Computed values

Compound & Case & Method & Lowest Wiberg bond order from Pb to the ligand's phosphoryl O & Highest Wiberg bond order from Pb to the ligand's phosphoryl O & Lowest Wiberg bond order from Pb to water & Highest Wiberg bond order from Pb to water \\
\hline
[Pb(C2H7O7P2)(H2O)4]⁺ dissolved in water & distorted pentagonal pyramidal, singlet, ligand bound by 2 phosphoryl O, protonated at alcohol O and phosphoryl O ×3; ligand, in any protonation state: 1-hydroxyethane-1,1-diphosphonate & ωB97M-V/SMD//B3LYP-D4 with no outer waters & 0.19 & 0.34 & 0.15 & 0.18 \\